ordered Sc$_{0.125}$Al$_{0.875}$N in No. 8, cerium incorporated on the scandium sublattice, ordered alloy by DD-RSH-CAM (remark: this charge state isn't settled) → shortest Ce–N bond length, q = +2 2.09 angstrom, displacement of Ce from the lattice site in charge state +2 0.14 angstrom